Simulation summary

According to B3PW91, ScCuSeTe (#160) (-1.5% uniaxial strain along [11-20]) has a computed smallest direct gap of 1.978 eV.
According to PBEsol+U, NbZrSr2O6 (#225) has a density of states within about 0.2 eV of the Fermi level of 0.202 states/eV per atom.
At the DFT-r2SCAN level, Ni8PtCo2 (#12) shows a lattice constant a of 12.82 Å, a lattice constant b of 3.510 Å, a lattice constant c of 5.587 Å, a density of 10.69 g/cm³, a mean distance to the nearest neighbour of 2.440 Å and a β of the conventional cell of 104.8 °.
At the rVV10 level, SnSSe (#49) shows a volume of 31.1 Å³ per atom.
According to WC, Cr2Ga (I4/mcm) has a formation energy of 0.23 eV per atom.
According to DFT-PBEsol, Zn4HgCdSe6 (#156) has an elastic constant C33 of 113.6 GPa, an elastic constant C44 of 17.77 GPa, a Poisson's ratio (Hill average) of 0.337, a longitudinal speed of sound in a polycrystal of 3.834 km/s and a transverse speed of sound in a polycrystal of 1.902 km/s.
At the DFT-PBEsol level, Al4AuNi2 (#166) (on the lattice of Ni2CuAl4) shows a density of states within about 0.2 eV of the Fermi level of 0.449 states/eV per atom.
At the DFT-PBEsol level, Mg2NaCsP2 (#99) shows a computed smallest direct gap of 1.232 eV.
At the DFT-r2SCAN level, Co3MoB2 (#191) (on the lattice of NbCo3B2) (remark: doubtful) shows a density of states within about 0.2 eV of the Fermi level of 0.657 states/eV per atom.
According to evGW0@r2SCAN, AgCs5O2Te (#123) has a computed band gap of 2.33 eV.
At the DFT-r2SCAN level, HfScRu (Pmmm) (+1.5% uniaxial strain along [010]) shows a lattice constant a of 4.541 Å, a lattice constant b of 4.657 Å, a lattice constant c of 10.68 Å, a density of 9.542 g/cm³, a mean distance to the nearest neighbour of 2.813 Å and a shortest distance from Sc to its first shell of neighbours of 2.736 Å.
According to DFT-PBEsol, MgMnZn (P4/nmm) has a bulk modulus of 89 GPa.